Computed values

1. the gas-phase dissociative ionization e⁻ + RuOBr3 → RuBr3⁺ + O + 2 e⁻: B2GP-PLYP-D3(BJ)//ωB97X-D3(BJ) (remark: not checked against measurements; a ground state's spin is unsure) thermochemical threshold energy at 0 K 13.58 eV
2. dissociative electron ionisation of an isolated NbOCl$_3$ molecule into NbCl$_3$⁺, atomic oxygen and 2 outgoing electrons: PBE0-D3(BJ)//ωB97X-D3(BJ) (remark: not checked against measurements) thermochemical threshold energy at 0 K 15.30 eV
3. the gas-phase dissociative ionization e⁻ + CH4 → CH3 + H⁺ + 2 e⁻: PBE0-D3(BJ)//ωB97X-D3(BJ) thermochemical threshold energy at 0 K 17.96 eV
4. gas-phase dissociative ionization e⁻ + SiMe2F → SiMeF⁺ + CH3 + 2 e⁻: r2SCAN-D4//ωB97X-D3(BJ) (remark: not checked against measurements) thermochemical threshold energy at 0 K 11.01 eV